Simulation summary

compound & case & theory & remark & result \\
\hline
SiMe4 adsorbed on bare Co(0001) & coverage 1.19 per nm², intact & rev-vdW-DF2 & the same calculation in r2SCAN+rVV10 missed its lab check & ΔE$_{ads}$ (negative means binding) -0.40 eV \\
atomic H adsorbed on bare α-Al2O3(0001) & coverage 0.73 per nm² & r²SCAN+rVV10 & not checked against measurements & ΔE$_{ads}$ (negative means binding) -1.20 eV; adsorption energy using one-half the total energy of free H$_{2}$ as the zero 1.13 eV \\
Al(CH$_{3}$)$_{3}$ on Al/Ni-terminated NiAl(110) with preadsorbed acac (2.4 nm⁻²) & 1.64 nm² cell, acac: acetylacetonate & optB88-vdW//rev-vdW-DF2 & the same calculation in rev-vdW-DF2 missed its lab check on clean surfaces & binding energy to the surface (negative if bound) -0.70 eV \\
Si$_{2}$H$_{6}$ adsorbed on W(110)-(2×1)-O with 0.5 ML O in threefold hollows & associative (non-dissociative) adsorption at 0.88 nm⁻² & r²SCAN+rVV10 & not checked against measurements; at best metastable, as a reacted form is lower in r2SCAN+rVV10 & ΔE$_{ads}$ (negative means binding) -0.59 eV \\